{"compound": "Cl4K2O2Os", "space_group": "I4/mmm", "system": "point defect Te_Cl, 1 out of 16", "method": "r2SCAN", "total spin magnetic moment of the cell [μB]": 1, "largest local magnetic moment (spin contribution) [μB]": 0.394}
{"compound": "M-type LuO4Ta", "system": "point defect Pt_Ta, 1 out of 4", "method": "BEEF-vdW", "total spin magnetic moment of the cell [μB]": 1, "largest local magnetic moment (spin contribution) [μB]": 0.370}